HSE06 on r2SCAN geometries predicts that a Zn atom (bonded to 4 O; 2.16 Å from the defect) at an O vacancy holding one H (charge +1; as H on metal; the missing O was bonded to 2 In and 2 Zn; nearest metals In at 2.0 Å, Zn at 2.2 Å, In at 2.2 Å, Zn at 2.3 Å and Ga at 3.4 Å) in amorphous InGaZnO4 with a low mass density of 5.24 g cm⁻³ (remark: such values missed their lab check; a learned potential made the glass) has a ⁶⁷Zn quadrupolar coupling constant C_Q of 39.5 MHz.